Simulation summary

Task: estimate the r²SCAN+rVV10//rev-vdW-DF2 result for OSiO adsorbed on RhSi(011) (MnP type, b < a < c setting) with Si termination (remark: the same calculation in rev-vdW-DF2 missed its lab check).
Answer: formation energy w.r.t. H₂O(g) + SiH₄(g) + H₂(g) -2.87 eV

Q: What does r²SCAN+rVV10//rev-vdW-DF2 give for the CH₃N(CH)CH₂CH₂N(CH₂)CH₃ adsorbate on the Al/Co-terminated CoAl(110) facet (remark: the same calculation in rev-vdW-DF2 missed its lab check; some starts fell apart, so it may be short-lived; the slab's lower magnetic state isn't used)?
A: The formation energy w.r.t. CH₄(g) + NH₃(g) + H₂(g) is 5.98 eV.

Q: What does r²SCAN+rVV10//rev-vdW-DF2 give for CH₃CH adsorbed on θ-CuAl₂(001) with Al termination (remark: the same calculation in rev-vdW-DF2 missed its lab check)?
A: The energy of formation from CH₄(g) and H₂(g) is 1.06 eV.

Q: What does rev-vdW-DF2 give for Rh(211) with adsorbed SiC (remark: this method missed its lab check)?
A: The formation energy w.r.t. CH₄(g) + SiH₄(g) + H₂(g) is -0.53 eV.

Q: What does rev-vdW-DF2 give for Co(tmeda) adsorbed on Si-terminated CoSi2(111) precovered with 16.1 Si per nm² (1.12 nm² cell, tmeda: tetramethylethylenediamine) (remark: this method missed its lab check on clean surfaces)?
A: The energy of formation from Co(s), CH₄(g), NH₃(g) and H₂(g) is 4.40 eV and the ΔΔE_ads vs. clean surface (positive = weaker binding) is 0.66 eV.

Task: estimate the HISS result for N on O's site in amorphous In-Zn oxide (In:Zn = 1:5) (mean over sites, Fermi level at the conduction band minimum, against ½N2 and ½O2) (remark: a learned potential made the glass; not checked against measurements, and a related check on crystals missed; a single hole may be bound too weakly).
Answer: E^f (q = 0) 4.89 eV

Task: estimate the optB88-vdW//rev-vdW-DF2 result for PtO(acac) adsorbed on Pt(111) (acac: acetylacetonate) (remark: the same calculation in rev-vdW-DF2 missed its lab check).
Answer: energy of formation from Pt(s), CH₄(g), H₂O(g) and H₂(g) 6.25 eV

Task: estimate the r²SCAN+rVV10//rev-vdW-DF2 result for atomic Si adsorbed on Mo/Si-terminated tetragonal MoSi2(110) (remark: the same calculation in rev-vdW-DF2 missed its lab check).
Answer: energy of formation from SiH₄(g) and H₂(g) -0.49 eV